* cubic TlInSiF<sub>6</sub> (Fm-3m): r2SCAN+rVV10 ρ 5.27 g/cm3
* orthorhombic Fe<sub>2</sub>SBr<sub>2</sub> (Cmc2<sub>1</sub>): r2SCAN+rVV10 ρ 4.83 g/cm3, energy above the convex hull of competing phases 22 meV atom⁻¹, cohesive energy (E<sub>coh</sub>) 3.79 eV atom⁻¹